With r²SCAN+D3(BJ), we obtain for ordered AlSe<sub>0.25</sub>S<sub>0.75</sub> [Cm] an average of the 4 shortest interatomic distances from the Al site of 2.401 Å.
With DFT (PBEsol), we obtain for Al3 As1 P2 [C2/m] an average of the 4 shortest interatomic distances from the Al site of 2.460 Å.
With r²SCAN+D3(BJ), we obtain for ordered AlSe<sub>0.75</sub>S<sub>0.25</sub> [Cm] an average of the 4 shortest interatomic distances from the Al site of 2.450 Å.
With DFT (r2SCAN), we obtain for Al1 Cd1 Ga1 Se2 Te2 [C2] an average of the 4 shortest interatomic distances from the Al site of 2.521 Å.
With DFT (r2SCAN), we obtain for ordered AlP<sub>0.5</sub>As<sub>0.5</sub> [C2/m] an average of the 4 shortest interatomic distances from the Al site of 2.476 Å.